## Na2HgSiS3Se in Cm
PBEsol results
ε(0): 11.2

## LiZrCoSi in F-43m
PBEsol results
ε(0): 34.2